{"compound": "Ga8 S1 Se5 Te2", "system": "nanosheet", "method": "r²SCAN", "E_mix (reference: Ga₈Se₅S₃ and Ga₈Se₅Te₃ sheets of the same type) [meV atom⁻¹]": 3.676}